Calculations on CrZn2Al [P4/mmm, #123] with r²SCAN with spin–orbit coupling yield a magnetic anisotropy constant K of -0.12 MJ/m³ and a magnetic anisotropy energy (MAE) of -0.042 meV per magnetic atom.

Calculations on Tl2MnCl3F [Immm, #71] with r²SCAN with spin–orbit coupling yield a magnetic anisotropy constant K of 0.0077 MJ/m³ and a magnetic anisotropy energy (MAE) of 0.0082 meV per magnetic atom.

Calculations on CoRhSi [P4/nmm, #129] with r²SCAN with spin–orbit coupling yield a magnetic anisotropy constant K of 0.41 MJ/m³ and a magnetic anisotropy energy (MAE) of 0.095 meV per magnetic atom.

With r²SCAN with spin–orbit coupling, we obtain for Mg3CoPd2In3 [P-62m, #189] a magnetic anisotropy constant K of 0.070 MJ/m³ and a magnetic anisotropy energy (MAE) of 0.072 meV per magnetic atom.

Calculations on V12GaSn3 [Pmmm] with r²SCAN with spin–orbit coupling yield a magnetic anisotropy constant K of 0.043 MJ/m³ and a magnetic anisotropy energy (MAE) of 0.0054 meV per magnetic atom.

With r²SCAN with spin–orbit coupling, we obtain for K3RuO4F [I4/mcm, #140] a magnetic anisotropy constant K of 0.10 MJ/m³ and a magnetic anisotropy energy (MAE) of 0.099 meV per magnetic atom.

Calculations on Ni8CuB2 [C2/m, #12] with r²SCAN with spin–orbit coupling yield a magnetic anisotropy constant K of 0.12 MJ/m³, a magnetic anisotropy energy (MAE) of 0.010 meV per magnetic atom and a spin part of the magnetisation of 0.10 T.

With r²SCAN with spin–orbit coupling, we obtain for Fe2Rh4ZnAl [P4/mmm, #123] a magnetic anisotropy constant K of -0.058 MJ/m³ and a magnetic anisotropy energy (MAE) of -0.019 meV per magnetic atom.

With r²SCAN with spin–orbit coupling, we obtain for Zr2CoAl3 [R-3m, #166] a magnetic anisotropy constant K of 0.025 MJ/m³ and a magnetic anisotropy energy (MAE) of 0.016 meV per magnetic atom.

Calculations on KGeVSe3 [P21/m] with r²SCAN with spin–orbit coupling yield a magnetic anisotropy constant K of 0.036 MJ/m³ and a magnetic anisotropy energy (MAE) of 0.034 meV per magnetic atom.

Calculations on Hf3Zr3MnSb2 [P-62m, #189] with r²SCAN with spin–orbit coupling yield a magnetic anisotropy constant K of 0.56 MJ/m³ and a magnetic anisotropy energy (MAE) of 0.68 meV per magnetic atom.

Calculations on ordered Ta0.75Nb0.25Fe2 [R3m, #160] with r²SCAN with spin–orbit coupling yield a magnetic anisotropy constant K of 0.093 MJ/m³ and a magnetic anisotropy energy (MAE) of 0.012 meV per magnetic atom.

With r²SCAN with spin–orbit coupling, we obtain for Fe2RuPt8 [C2/m, #12] a magnetic anisotropy constant K of 0.67 MJ/m³, a magnetic anisotropy energy (MAE) of 0.23 meV per magnetic atom, a μ₀H_a of 2.1 T, a dimensionless magnetic hardness (κ) of 1.11 and a theoretical maximum energy product of 136 kJ/m³.

With r²SCAN with spin–orbit coupling, we obtain for Ni4RhPt4 [I4/mmm, #139] a magnetic anisotropy constant K of -3.04 MJ/m³ and a magnetic anisotropy energy (MAE) of -0.45 meV per magnetic atom.

Calculations on Co2Te3 [R-3c] with r²SCAN with spin–orbit coupling yield a magnetic anisotropy constant K of 0.85 MJ/m³, a magnetic anisotropy energy (MAE) of 0.28 meV per magnetic atom, a μ₀H_a of 9.8 T, a dimensionless magnetic hardness (κ) of 4.73 and a theoretical maximum energy product of 9 kJ/m³.

With r²SCAN with spin–orbit coupling, we obtain for Ag4MnSb2S6 [P21/c] a magnetic anisotropy constant K of 0.0075 MJ/m³ and a magnetic anisotropy energy (MAE) of 0.013 meV per magnetic atom.

Calculations on Ni14IrZn [Amm2, #38] with r²SCAN with spin–orbit coupling yield a magnetic anisotropy constant K of 0.66 MJ/m³, a magnetic anisotropy energy (MAE) of 0.049 meV per magnetic atom, a μ₀H_a of 2.4 T, a dimensionless magnetic hardness (κ) of 1.34 and a theoretical maximum energy product of 93 kJ/m³.

Calculations on 1T-Gd2CCl2 [P-3m1, #164] with r²SCAN with spin–orbit coupling yield a magnetic anisotropy constant K of 0.17 MJ/m³ and a magnetic anisotropy energy (MAE) of 0.059 meV per magnetic atom.

With r²SCAN with spin–orbit coupling, we obtain for WCrP2 [Pmc21, #26] a magnetic anisotropy constant K of 1.62 MJ/m³ and a magnetic anisotropy energy (MAE) of 0.55 meV per magnetic atom.

Calculations on Au2MnGe [Pmma, #51] with r²SCAN with spin–orbit coupling yield a magnetic anisotropy constant K of 0.38 MJ/m³ and a magnetic anisotropy energy (MAE) of 0.17 meV per magnetic atom.

With r²SCAN with spin–orbit coupling, we obtain for Y3FeC3 [Cmcm, #63] a magnetic anisotropy constant K of 0.065 MJ/m³ and a magnetic anisotropy energy (MAE) of 0.045 meV per magnetic atom.

With r²SCAN with spin–orbit coupling, we obtain for Hf2Fe3Si4 [Cmce, #64] a magnetic anisotropy constant K of 0.052 MJ/m³ and a magnetic anisotropy energy (MAE) of 0.013 meV per magnetic atom.

Calculations on 1T-VSeS [P3m1] with r²SCAN with spin–orbit coupling yield a magnetic anisotropy constant K of -1.12 MJ/m³ and a magnetic anisotropy energy (MAE) of -0.40 meV per magnetic atom.

With r²SCAN with spin–orbit coupling, we obtain for SrFe2Al9 [P6/mmm, #191] a magnetic anisotropy constant K of 0.058 MJ/m³ and a magnetic anisotropy energy (MAE) of 0.038 meV per magnetic atom.

Calculations on Cu3NiSe4 [P-43m, #215] with r²SCAN with spin–orbit coupling yield a magnetic anisotropy constant K of 0.032 MJ/m³ and a magnetic anisotropy energy (MAE) of 0.031 meV per magnetic atom.

With r²SCAN with spin–orbit coupling, we obtain for VSe2 [C2/m, #12] a magnetic anisotropy constant K of 0.38 MJ/m³, a magnetic anisotropy energy (MAE) of 0.15 meV per magnetic atom, a μ₀H_a of 4.6 T, a dimensionless magnetic hardness (κ) of 3.36 and a theoretical maximum energy product of 8 kJ/m³.

Calculations on TaFe2Pt9 [P4/mmm] with r²SCAN with spin–orbit coupling yield a magnetic anisotropy constant K of 0.71 MJ/m³ and a magnetic anisotropy energy (MAE) of 0.40 meV per magnetic atom.

Calculations on Ti2CrPt [P4/mmm, #123] with r²SCAN with spin–orbit coupling yield a magnetic anisotropy constant K of -0.76 MJ/m³ and a magnetic anisotropy energy (MAE) of -0.28 meV per magnetic atom.

With r²SCAN with spin–orbit coupling, we obtain for Mn2Pd8S [P4/mmm] a magnetic anisotropy constant K of 0.056 MJ/m³ and a magnetic anisotropy energy (MAE) of 0.029 meV per magnetic atom.

Calculations on FeNi14Al [Amm2, #38] with r²SCAN with spin–orbit coupling yield a magnetic anisotropy constant K of 0.070 MJ/m³ and a magnetic anisotropy energy (MAE) of 0.0050 meV per magnetic atom.

With r²SCAN with spin–orbit coupling, we obtain for C2H12Fe2N2O10P2 [P21/c, #14] a magnetic anisotropy constant K of 0.11 MJ/m³ and a magnetic anisotropy energy (MAE) of 0.089 meV per magnetic atom.

With r²SCAN with spin–orbit coupling, we obtain for VPd9Ga2 [P4/mmm, #123] a magnetic anisotropy constant K of 0.043 MJ/m³ and a magnetic anisotropy energy (MAE) of 0.047 meV per magnetic atom.